DFT results

CH3OH on a tetragonal MoSi2(110) surface terminated by both Mo and Si atoms was studied in rev-vdW-DF2 (remark: this method missed its lab check), where its E_ad (negative = bound) equals -0.88 eV and its formation energy E_f with respect to gaseous CH4, H2O and H2 equals 0.30 eV. Within RPBE//rev-vdW-DF2, adsorbed SiH2I2 on Si-terminated CoSi2(111) carrying 5.4 pre-adsorbed Co per nm² (lateral cell area: 1.12 nm²) (remark: the same calculation in rev-vdW-DF2 missed its lab check on clean surfaces; an adsorbed state may be short-lived; it may split as it lands) is found to have an E_ad (negative = bound) of -1.62 eV.